We ran r²SCAN+rVV10 on a substrate-free Hf₀.₅Zr₀.₅O₂ film with a thickness of 8 cation layers, cut parallel to the (011) plane of the polar Pca21 crystal (polar axis c, Hf and Zr in alternate planes, with 1 HCl taken up on each face per 37 Å² cell) (remark: not checked against measurements; it may have no barrier to the lower form; sensitive to the arrangement of H; only metastable) and found that its E_vac at the face with positive polarisation charge referenced to E_vac at the face with negative polarisation charge is -1.99 eV.

When a substrate-free HfO₂ film with a thickness of 8 cation layers, cut parallel to the (101) plane of the polar Pca21 crystal (polar axis c, with 3 × (O added as a peroxide) on each face per 36 Å² cell) is calculated with r²SCAN on r²SCAN+rVV10 geometries (remark: not checked against measurements), the E_vac at the face with positive polarisation charge referenced to E_vac at the face with negative polarisation charge is -2.19 eV.

We ran r²SCAN+rVV10 on free-standing wz-AlN(0001) (bulk space group P6_3mc, thickness of 6 cation layers) (2×2 cell, with 1 × (F⁻ added on the positive face and H⁺ added on the negative face) per 33 Å² cell, faces named by its polarization as cut) (remark: not checked against measurements; the film left that phase as it relaxed, and what it became depends on the search; sensitive to the arrangement of H) and found that its E_vac at the face with positive polarisation charge referenced to E_vac at the face with negative polarisation charge is 3.83 eV.